First-principles data

Q: What does r²SCAN give for the (01-18) surface of Li2Sc3AsS4 (space group R-3m)?
A: The surface energy σ is 0.63 J/m2.

Task: estimate the r²SCAN result for Co4 Pd12 S7 (space group I-43m, No. 217).
Answer: formation enthalpy -0.27 eV per atom

Q: What does r²SCAN give for Au1 B1 Ni1 (space group Cmcm, No. 63)?
A: The net magnetization is 0.00 μB per atom.

Task: estimate the r2SCAN+rVV10 result for the (1 0 -1) facet of Al1 H1 Mn1 O4 (space group Pm, No. 6).
Answer: surface energy σ 1.62 J/m2

Task: estimate the r2SCAN+DMFT at 600 K result for Mg3 O24 P6 V4 (space group P-1, No. 2).
Answer: share of the density of states projected onto magnetic ions at the poorer gap edge in dynamical mean-field theory (0 if there is no gap or a wide band sets it) 89 %

Task: estimate the r²SCAN result for the (2 1 0) facet of In1 Pd2 Ti2 (space group P4/mbm, No. 127).
Answer: electron work function 4.34 eV

Q: What does HSE06 give for alpha-copper pyrophosphate?
A: The calculated electronic band gap is 4.31 eV.

Q: What does HSEsol give for Cu1 Li1 Te1 (space group F-43m, No. 216)?
A: The calculated electronic band gap is 1.93 eV.

Task: estimate the r²SCAN result for Co4 Si3 (space group P2_1, No. 4) (remark: the magnetic order is undecided).
Answer: maximum on-site magnetic moment 2.05 μ_B, magnetisation μ_0M 0.33 T, magnitude of the spin polarization at the Fermi level 41 % and energetic preference for ferromagnetism over the lowest-lying alternative ordering 0.0 meV per magnetic atom

Q: What does r²SCAN give for HfMnSn2 (space group P21)?
A: The net magnetization is 0.00 μB per atom.

Q: What does r²SCAN give for Mg4 O5 Sr1 (space group Pmmn, No. 59) (no spin)?
A: The formation enthalpy is -2.90 eV per atom.

Task: estimate the r²SCAN result for Al2 Mg2 O5 (space group P-1, No. 2).
Answer: volume per atom 9.4 Å^3/atom

Task: estimate the PBEsol+DMFT at 600 K with a fixed double counting, paramagnetic result for Fe3 Nb5 (space group P4/mmm, No. 123) (double counting: fixed, bands: pbesol, kelvin: 600).
Answer: paramagnetic DMFT band gap 0.0 eV, DFT+DMFT mass enhancement factor 2.04, DMFT Sommerfeld coefficient C_el/T per formula unit 59.6 mJ/(mol K²), largest long-lived local moment of the paramagnet along a single axis from dynamical mean-field theory 1.14 μ_B and largest equal-time local moment along one axis in DMFT 2.01 μ_B

Task: estimate the r²SCAN result for Sc20Mn3Ni4 (space group Amm2).
Answer: mass per unit volume 3.82 g/cm^3, cohesive energy 4.18 eV per atom and total DOS at the Fermi energy 1.067 per eV per atom

Q: What does r²SCAN give for Ag1 Al2 Fe1 (space group Pmmn, No. 59)?
A: The calculated electronic band gap is 0.00 eV.

Task: estimate the r²SCAN result for barium oxide (BaO) (space group P4_2/mnm, No. 136).
Answer: volume per atom 27.1 Å^3/atom

Q: What does r²SCAN give for NaSrP (space group Pnma)?
A: The formation enthalpy is -0.98 eV per atom.

Q: What does AFQMC on cohesion (against r2SCAN) give for Au1 Cd2 Ga1 S4 (space group I-42m, No. 121)?
A: The ΔE_coh (AFQMC − DFT) is 0.08 eV per atom.

Task: estimate the r²SCAN result for Fe3 Ge2 (space group P-6m2, No. 187).
Answer: formation enthalpy 0.03 eV per atom

Task: estimate the HSE06 result for O6 Si1 V2 (space group P4_2/mnm, No. 136).
Answer: calculated min. direct gap 2.77 eV, mass per unit volume 4.64 g/cm^3 and energy relative to competing phases 83 meV per atom

Q: What does r²SCAN give for the (10-11) facet of Al1 Fe8 (space group R-3, No. 148)?
A: The electron work function is 4.23 eV.

Task: estimate the r2SCAN+rVV10 result for Cd1 Hg1 O2 (space group R-3m, No. 166).
Answer: mass per unit volume 8.88 g/cm^3, energy relative to competing phases 9 meV per atom and cohesive energy 2.83 eV per atom

Q: What does r²SCAN give for SrCuScF6 (space group P21)?
A: The net magnetization is 0.00 μB per atom.

Q: What does HSE06 give for Cu3 O6 V1 (space group P-1, No. 2)?
A: The maximum on-site magnetic moment is 0.73 μ_B, the magnetisation μ_0M is 0.00 T and the energetic preference for ferromagnetism over the lowest-lying alternative ordering is -4 meV per magnetic atom.